monoclinic Nb2VSe4 in C2/m, #12 by PBEsol+DMFT (remark: not the ground state) => largest persistent d-electron local moment in the paramagnet 2.589 μ_B, highest instantaneous on-site magnetic moment of the d electrons 2.854 μ_B
tetragonal Cr4NiGaS8 in I-4m2, #119 by PBEsol+DMFT => largest persistent d-electron local moment in the paramagnet 2.974 μ_B, highest instantaneous on-site magnetic moment of the d electrons 3.226 μ_B
CrZr2TaC4 in Cmmm by PBEsol+DMFT => largest persistent d-electron local moment in the paramagnet 2.058 μ_B, highest instantaneous on-site magnetic moment of the d electrons 2.635 μ_B
orthorhombic Cu2Fe3Al3 in Immm, #71 by PBEsol+DMFT => largest persistent d-electron local moment in the paramagnet 0.964 μ_B, highest instantaneous on-site magnetic moment of the d electrons 1.896 μ_B, quasiparticle mass enhancement 2.017
L10 VIr in P4/mmm, #123, magnesium substitutional on vanadium, 1 in 16 by PBEsol+DMFT => largest persistent d-electron local moment in the paramagnet 0.340 μ_B, highest instantaneous on-site magnetic moment of the d electrons 1.882 μ_B
triclinic CuI3 in P-1, #2, neutral iodine monovacancy (site 1 of 3), 32-atom cell by PBEsol+DMFT => largest persistent d-electron local moment in the paramagnet 0.017 μ_B, highest instantaneous on-site magnetic moment of the d electrons 0.246 μ_B
rhombohedral Hf2CrMn3 in R-3m, #166 by PBEsol+DMFT => largest persistent d-electron local moment in the paramagnet 0.665 μ_B, highest instantaneous on-site magnetic moment of the d electrons 2.126 μ_B
trigonal TiMnTe4 in P-3m1, #164, neutral titanium monovacancy, 24-atom cell by PBEsol+DMFT => largest persistent d-electron local moment in the paramagnet 3.144 μ_B, highest instantaneous on-site magnetic moment of the d electrons 3.367 μ_B
lithium niobate-type magnesium titanate, bromine substitutional on oxygen, 1 in 24 by PBEsol+DMFT => largest persistent d-electron local moment in the paramagnet 0.909 μ_B, highest instantaneous on-site magnetic moment of the d electrons 1.403 μ_B
rhombohedral CaNi4O8 in R-3m, #166, copper substitutional on nickel (site 1 of 2), 1 in 8 by PBEsol+DMFT => largest persistent d-electron local moment in the paramagnet 1.798 μ_B, highest instantaneous on-site magnetic moment of the d electrons 1.854 μ_B
monoclinic Mn5Fe2 (001) surface in C2/c, #15, 9.4 Å film by PBEsol+DMFT => largest persistent d-electron local moment in the paramagnet 3.144 μ_B, highest instantaneous on-site magnetic moment of the d electrons 3.420 μ_B
tetragonal Ba2Nb5O9 in P4/mmm, #123, nitrogen substitutional on oxygen (site 4 of 4), 1 in 18 by PBEsol+DMFT => largest persistent d-electron local moment in the paramagnet 0.150 μ_B, highest instantaneous on-site magnetic moment of the d electrons 1.563 μ_B